Calculated properties

PBEsol+D3(BJ) predicts that CdBeSSe [Pmn2$_{1}$] (biaxial ε$_{∥}$ = +2.4%, (001) plane) has a theoretical band gap of 1.79 eV.
HSE06 predicts that normal spinel Mg2SnO4 [Fd-3m] has a theoretical band gap of 3.75 eV.
HSEsol predicts that Ta$_{2}$WNi [P4/mmm] has a theoretical band gap of 0.00 eV.
r2SCAN predicts that BaAu$_{2}$AgZn$_{2}$ [C2/m] has a theoretical band gap of 0.00 eV.